| crystal | case | theory | remark | energy relative to the wurtzite phase [meV per formula unit] |
|---|---|---|---|---|
| rock salt ZnO with Li on 4.17% of the cation sites and B on 4.17% of the cation sites | stress-free, one quasi-random Zn44Li2B2O48 cell | r²SCAN+rVV10 | this method missed its lab check | 160.6 |
| rock salt GaN with Be on 4.17% of the cation sites and Si on 4.17% of the cation sites | stress-free, one quasi-random Ga44Be2Si2N48 cell | r²SCAN+rVV10 | this method missed its lab check | 900.3 |
| Zn0.67Mg0.33O, layered hexagonal, buckling suppressed by constraint, Sr dopant on 16.7% of cation sites | fully relaxed, single Zn24Mg16Sr8O48 SQS | PBEsol | not checked against measurements | 65.6 |
| zinc blende AlN with Y on 16.7% of the cation sites | stress-free, one quasi-random Al40Y8N48 cell | HSE06 on r²SCAN+rVV10 geometries | not checked against measurements | 141.5 |
| (Na, Ga) co-doped layered hexagonal ZnO with 4.17% Na and 4.17% Ga on the cation sites, layers held flat | fully relaxed, single Zn44Na2Ga2O48 SQS | PBEsol | not checked against measurements | 109.2 |
| layered hexagonal (held flat) ZnS with Cd on 33.3% of the cation sites | stress-free, one quasi-random Zn32Cd16S48 cell | LDA | not checked against measurements | 303.1 |
| ZnS, layered hexagonal, buckling suppressed by constraint, Mg dopant on 4.17% of cation sites | fully relaxed, single Zn46Mg2S48 SQS | PBEsol | not checked against measurements | 327.1 |
| zb-ZnS:Cd with Cd on 16.7% of cation sites | fully relaxed, single Zn40Cd8S48 SQS | r2SCAN | not checked against measurements | -3.9 |
| rock salt ZnO with Ce on 4.17% of the cation sites and compensating vacancies on 4.17% of the cation sites | stress-free, one quasi-random Zn44Ce2O48 cell | r²SCAN+rVV10 | this method missed its lab check | 120.3 |
| zb-GaN:Be,Ge with Be on 12.5% and Ge on 12.5% of cation sites | fully relaxed, single Ga36Be6Ge6N48 SQS | r2SCAN | not checked against measurements | -15.0 |
| (Mg, Ta) co-doped layered hexagonal GaN with 16.7% Mg and 8.33% Ta on the cation sites, layers held flat | fully relaxed, single Ga36Mg8Ta4N48 SQS | r2SCAN | not checked against measurements | 329.5 |
| zinc blende AlN with Ga on 4.17% of the cation sites and Gd on 4.17% of the cation sites | stress-free, one quasi-random Al44Ga2Gd2N48 cell | r2SCAN | not checked against measurements | 49.5 |
| zb-AlN:Mg,Hf with Mg on 12.5% and Hf on 12.5% of cation sites | fully relaxed, single Al36Mg6Hf6N48 SQS | r2SCAN | not checked against measurements | 113.4 |
| ZB AlN:Ca (Ca on 6.25% of cation sites, compensating V_N on 2.08% of N sites) | fully relaxed, single Al45Ca3N47 SQS | PBEsol | not checked against measurements | 54.3 |
| (Sr, Ti) co-doped layered hexagonal GaN with 4.17% Sr and 4.17% Ti on the cation sites, layers held flat | fully relaxed, single Ga44Sr2Ti2N48 SQS | r²SCAN+rVV10 | not checked against measurements | 440.8 |
| rock-salt GaN co-doped with 25 at.% Mg and 25 at.% Ge (cation basis) | fully relaxed, single Ga24Mg12Ge12N48 SQS | LDA | the same calculation in r2SCAN+rVV10 missed its lab check | 511.4 |
| rock-salt AlN co-doped with 4.17 at.% B and 4.17 at.% Y (cation basis) | fully relaxed, single Al44B2Y2N48 SQS | HSE06 on r²SCAN+rVV10 geometries | the same calculation in r2SCAN+rVV10 missed its lab check | 344.3 |
| (Be, Hf) co-doped layered hexagonal GaN with 12.5% Be and 12.5% Hf on the cation sites, layers held flat | fully relaxed, single Ga36Be6Hf6N48 SQS | r2SCAN | not checked against measurements | 328.4 |
| zinc blende AlN with Sb on 8.33% of the cation sites | stress-free, one quasi-random Al44Sb4N48 cell | LDA | not checked against measurements | 31.1 |
| zb-AlN:In,Lu with In on 4.17% and Lu on 4.17% of cation sites | fully relaxed, single Al44In2Lu2N48 SQS | PBEsol | not checked against measurements | 46.1 |
| zinc blende polymorph of Al0.67Sc0.33N with an anion-site As fraction of 2.08% | fully relaxed, single Al32Sc16N47As SQS | r2SCAN | not checked against measurements | 104.3 |
| (Ca, Nb) co-doped layered hexagonal GaN with 33.3% Ca and 16.7% Nb on the cation sites, layers held flat | fully relaxed, single Ga24Ca16Nb8N48 SQS | PBEsol | not checked against measurements | 97.5 |
| rock-salt Zn0.67Mg0.33O with 12.5% Al substitution and 6.25% compensating cation vacancies (both per cation site) | fully relaxed, single Zn23Mg16Al6O48 SQS | r2SCAN | the same calculation in r2SCAN+rVV10 missed its lab check | 5.5 |
| rock salt GaN with Sr on 4.17% of the cation sites and Sn on 4.17% of the cation sites | stress-free, one quasi-random Ga44Sr2Sn2N48 cell | HSE06 on r²SCAN+rVV10 geometries | the same calculation in r2SCAN+rVV10 missed its lab check | 872.5 |